Calculated properties

With EAM (force field), we obtain for Au1 Cu1 Pt2 [P4/mmm, tetragonal] (remark: without LO-TO splitting) an ω$_{max}$(Γ) of 188 1/cm.